First-principles data

With PBEsol, we obtain for Sr$_{4}$GeSe$_{5}$ in I4 a lowest zone-centre optic mode frequency (negative when imaginary) of 48.36 cm-1, a relative permittivity ε$_{r}$ (electronic contribution, averaged over directions) of 6.598, a directionally averaged long-wavelength refractive index of 2.569 and an optical anisotropy Δn (n$_{e}$ − n$_{o}$) of -0.068.